Sc8Bi3AsTe4 [R-3m, rhombohedral], S_Te defect (site 1 of 2), 1 in 8 by BEEF-vdW -> density of states within about 0.4 eV of the Fermi energy 0.580 states/eV per atom
V2CrMn [P4/mmm, tetragonal], Sb_Cr defect, 1 in 8 by r²SCAN+SOC -> density of states within about 0.4 eV of the Fermi energy 0.638 states/eV per atom